First-principles data

w-aluminum nitride, Re on the Al site, charge -1, spin 5/2, about C3v symmetry, nucleus: Al with 4 N at 1.85 to 1.90 Å, 3.02 Å from the atom with the most spin, mean of 9 alike by r²SCAN on HSE06 geometries => quadrupole coupling eQVzz/h of ²⁷Al -3.68 MHz, net spin on the atom (in its Voronoi cell) 0.042 electrons